Computed values

Within r2SCAN, In<sub>4</sub>Zr<sub>3</sub>Li [P4/mmm, tetragonal] is found to have an absorption of a small sphere in water (400 to 700 nm) of 12 μm²/μm³ and an absorption of a small sphere in water (700 to 1350 nm) of 5.5 μm²/μm³. Within r2SCAN, AuNiMn<sub>2</sub>N [P4/mmm, tetragonal] is found to have an absorption of a small sphere in water (400 to 700 nm) of 16 μm²/μm³ and an absorption of a small sphere in water (700 to 1350 nm) of 6.3 μm²/μm³. Within r2SCAN, Pt3InSb2 [Cmcm] is found to have an absorption of a small sphere in water (400 to 700 nm) of 19 μm²/μm³ and an absorption of a small sphere in water (700 to 1350 nm) of 5.3 μm²/μm³. AlAg<sub>5</sub>Pd<sub>6</sub> [Cmmm, orthorhombic] was studied in r2SCAN, where its absorption of a small sphere in water (400 to 700 nm) equals 22 μm²/μm³ and its absorption of a small sphere in water (700 to 1350 nm) equals 5.1 μm²/μm³. Within r2SCAN, Zn<sub>3</sub>ZrHf [Cmcm, orthorhombic] is found to have an absorption of a small sphere in water (400 to 700 nm) of 19 μm²/μm³ and an absorption of a small sphere in water (700 to 1350 nm) of 7.2 μm²/μm³. Within r2SCAN, AgNiY<sub>2</sub> [P2<sub>1</sub>/m, monoclinic] is found to have an absorption of a small sphere in water (400 to 700 nm) of 22 μm²/μm³ and an absorption of a small sphere in water (700 to 1350 nm) of 6.4 μm²/μm³. Within r2SCAN, GaPt<sub>2</sub>La<sub>2</sub> [C2/c, monoclinic] is found to have an absorption of a small sphere in water (400 to 700 nm) of 19 μm²/μm³ and an absorption of a small sphere in water (700 to 1350 nm) of 4.6 μm²/μm³. Heusler MnRu<sub>2</sub>Ge was studied in r2SCAN, where its absorption of a small sphere in water (400 to 700 nm) equals 9.2 μm²/μm³ and its absorption of a small sphere in water (700 to 1350 nm) equals 4.2 μm²/μm³. ZnRh<sub>4</sub>Mg<sub>5</sub> [P4/mmm, tetragonal] was studied in r2SCAN, where its absorption of a small sphere in water (400 to 700 nm) equals 23 μm²/μm³ and its absorption of a small sphere in water (700 to 1350 nm) equals 4.6 μm²/μm³. Within r2SCAN, InZr<sub>3</sub>N [C2/m, monoclinic] is found to have an absorption of a small sphere in water (400 to 700 nm) of 14 μm²/μm³ and an absorption of a small sphere in water (700 to 1350 nm) of 4.9 μm²/μm³. Al<sub>8</sub>Au<sub>4</sub>CaSi [P4mm, tetragonal] was studied in r2SCAN, where its absorption of a small sphere in water (400 to 700 nm) equals 16 μm²/μm³ and its absorption of a small sphere in water (700 to 1350 nm) equals 7.2 μm²/μm³. Within r2SCAN, Nb<sub>2</sub>YSi<sub>2</sub> [I4/mmm, tetragonal] is found to have an absorption of a small sphere in water (400 to 700 nm) of 12 μm²/μm³ and an absorption of a small sphere in water (700 to 1350 nm) of 4.5 μm²/μm³. Within r2SCAN, Ni<sub>3</sub>Ta [P2<sub>1</sub>/m, monoclinic] is found to have an absorption of a small sphere in water (400 to 700 nm) of 8.2 μm²/μm³ and an absorption of a small sphere in water (700 to 1350 nm) of 3.3 μm²/μm³. Within r2SCAN, Zr2MnCoIr2Al2 [P-4m2] is found to have an absorption of a small sphere in water (400 to 700 nm) of 8.4 μm²/μm³ and an absorption of a small sphere in water (700 to 1350 nm) of 5.1 μm²/μm³. RhSr<sub>3</sub> [Cmcm, orthorhombic] was studied in r2SCAN+rVV10, where its absorption of a small sphere in water (400 to 700 nm) equals 30 μm²/μm³ and its absorption of a small sphere in water (700 to 1350 nm) equals 7.9 μm²/μm³. Within r2SCAN, BiCoAs [P2<sub>1</sub>/c, monoclinic] is found to have an absorption of a small sphere in water (400 to 700 nm) of 7.2 μm²/μm³ and an absorption of a small sphere in water (700 to 1350 nm) of 2.3 μm²/μm³. Within r2SCAN, ZnCoTa [Cmcm, orthorhombic] is found to have an absorption of a small sphere in water (400 to 700 nm) of 11 μm²/μm³ and an absorption of a small sphere in water (700 to 1350 nm) of 4.6 μm²/μm³. Zn<sub>2</sub>Pt<sub>3</sub>Mo [P4/mmm, tetragonal] was studied in r2SCAN, where its absorption of a small sphere in water (400 to 700 nm) equals 14 μm²/μm³ and its absorption of a small sphere in water (700 to 1350 nm) equals 4.2 μm²/μm³. Nb<sub>6</sub>Si<sub>5</sub> [Ibam, orthorhombic] was studied in r2SCAN, where its absorption of a small sphere in water (400 to 700 nm) equals 12 μm²/μm³ and its absorption of a small sphere in water (700 to 1350 nm) equals 5.0 μm²/μm³. GaFe<sub>4</sub>Y [F-43m, cubic] was studied in r2SCAN, where its absorption of a small sphere in water (400 to 700 nm) equals 16 μm²/μm³ and its absorption of a small sphere in water (700 to 1350 nm) equals 6.4 μm²/μm³. Within r2SCAN, Zn<sub>4</sub>PtSr [P-6m2, hexagonal] is found to have an absorption of a small sphere in water (400 to 700 nm) of 26 μm²/μm³ and an absorption of a small sphere in water (700 to 1350 nm) of 4.1 μm²/μm³. BaSr4Nb5O15 [P4/mmm] was studied in r2SCAN, where its absorption of a small sphere in water (400 to 700 nm) equals 13 μm²/μm³ and its absorption of a small sphere in water (700 to 1350 nm) equals 52 μm²/μm³. Mg3Ag4Zn [I4/mmm] was studied in r2SCAN, where its absorption of a small sphere in water (400 to 700 nm) equals 15 μm²/μm³ and its absorption of a small sphere in water (700 to 1350 nm) equals 2.1 μm²/μm³. Within r2SCAN, Ga<sub>2</sub>Co<sub>3</sub>La [P6/mmm, hexagonal] is found to have an absorption of a small sphere in water (400 to 700 nm) of 15 μm²/μm³ and an absorption of a small sphere in water (700 to 1350 nm) of 4.4 μm²/μm³.